Calculated properties

- tetragonal HfSiSe (P4/nmm, tetragonal), point defect Vac_Si^{0}, 24-atom simulation cell, with respect to the elemental phases: GGA-PBEsol (remark: doubtful: it includes the strain energy of another functional's geometry) formation enthalpy 2.61 eV
- GeAsSe, neutral Ge-on-As antisite in a sheet, 24-atom cell, from the pure elements: rSCAN (remark: doubtful: it includes the strain energy of another functional's geometry) formation enthalpy 1.08 eV
- tetragonal W2B (I4/mcm, tetragonal), point defect H_i^{0}, supercell of 24 atoms, under tungsten-rich conditions: GGA-PBEsol formation enthalpy 0.65 eV
- gahnite (ZnAl2O4), point defect Vac_Zn^{0}, 28-atom simulation cell, with respect to the elemental phases: DFT-LDA (remark: doubtful: it includes the strain energy of another functional's geometry) formation enthalpy 6.77 eV
- Sb2SSeI2 (Pmn21), neutral Sb vacancy (5-fold site), 24-atom cell, from the pure elements: MACE-MPA-0+D3(BJ) (machine-learned potential) formation enthalpy 2.41 eV
- trigonal ordered Ge1.5Si1.5N4 (P3, trigonal), point defect H_i^{0}, 28-atom simulation cell, with respect to the elemental phases: DFT-LDA (remark: doubtful: it includes the strain energy of another functional's geometry) formation enthalpy 2.02 eV
- Bi3SbS3Te3, point defect Vac_S^{0} (next to 4 Bi and 2 Sb) in a sheet, 20-atom simulation cell, with respect to the elemental phases: r²SCAN (remark: doubtful: it includes the strain energy of another functional's geometry) formation enthalpy 1.72 eV
- Mn3Co2Ni7 (P2/m), neutral Ni vacancy (site 4 of 5), 24-atom cell, from the pure elements: GGA-PBEsol formation enthalpy 2.17 eV
- trigonal ScGe2SbTe5 (P3m1, trigonal), point defect Vac_Sc^{0}, 36-atom simulation cell, with respect to the elemental phases: rVV10 formation enthalpy 4.12 eV
- 211 MAX phase Nb2AlC, point defect H_i^{0}, 32-atom simulation cell, with respect to the elemental phases: RPBE (remark: doubtful: it includes the strain energy of another functional's geometry) formation enthalpy 0.23 eV
- tetragonal YSc2InN4 (I-4m2, tetragonal), point defect Vac_N^{0} (next to 2 In, 3 Sc and 1 Y), (001) biaxial strain ε = -0.75%, 40-atom cell, relative to the pure elements: GGA-PBEsol formation enthalpy 2.08 eV
- cubic ZnS, point defect O_i^{0}, 32-atom simulation cell, with respect to the elemental phases: SevenNet-0 (machine-learned potential) (remark: doubtful) formation enthalpy 0.13 eV
- monoclinic Sc2GaAlO6 (Cm, monoclinic), point defect H_i^{0}, 30-atom simulation cell, with respect to the elemental phases: r²SCAN formation enthalpy 1.80 eV
- monoclinic TiSi3O8 (P2/m, monoclinic), point defect Vac_Ti^{0}, 48-atom simulation cell, with respect to the elemental phases: SevenNet-l3i5 (machine-learned potential) formation enthalpy 12.77 eV
- epsilon-InSe, point defect In_i^{0}, (0001) biaxial strain ε = +2%, 32-atom cell, Se-rich limit: PBE+D3(BJ) formation enthalpy 2.45 eV
- trigonal Hf2ZrCN2 (P3m1, trigonal), point defect Vac_Hf^{0} (next to 3 C and 3 N), 24-atom simulation cell, with respect to the elemental phases: GGA-PBEsol formation enthalpy 5.28 eV
- trigonal InGaPAs (P3m1, trigonal), point defect Ga_As^{0} (next to 3 Ga and 1 In), 32-atom simulation cell, with respect to the elemental phases: PET-OMat-S (machine-learned potential) formation enthalpy 1.76 eV
- rhombohedral ordered RuGe0.75Si0.25 (R3, rhombohedral), point defect Vac_Si^{0}, 32-atom simulation cell, with respect to the elemental phases: GGA-PBE (remark: doubtful: it includes the strain energy of another functional's geometry) formation enthalpy 2.62 eV
- 2H graphite (C), point defect H_i^{0}, 36-atom simulation cell, with respect to the elemental phases: DFT-LDA (remark: doubtful: it includes the strain energy of another functional's geometry) formation enthalpy 1.10 eV
- rock-salt LiCl (Fm-3m), neutral Cl vacancy, 32-atom cell, Li-rich: GGA-PBEsol formation enthalpy 0.84 eV
- triclinic Al2TaNbN4O2 (P1, triclinic), point defect Vac_N^{0} (site 1 of 4), 30-atom simulation cell, with respect to the elemental phases: MACE-MPA-0 (machine-learned potential) formation enthalpy 3.76 eV
- Ti2BSn (P63/mmc), neutral Ti interstitial, 32-atom cell, from the pure elements: PET-OMat-S (machine-learned potential) formation enthalpy 4.24 eV
- rhombohedral InGaZnO4 (R3m, rhombohedral), point defect Ga_In^{0}, 28-atom simulation cell, with respect to the elemental phases: PET-OMat-S (machine-learned potential) formation enthalpy -0.14 eV
- hexagonal ordered Be5Hf0.5Zr0.5 (P6/mmm, hexagonal), point defect Hf_Be^{0} (site 2 of 3), 36-atom simulation cell, with respect to the elemental phases: r²SCAN+SOC (remark: doubtful: it includes the strain energy of another functional's geometry) formation enthalpy 4.26 eV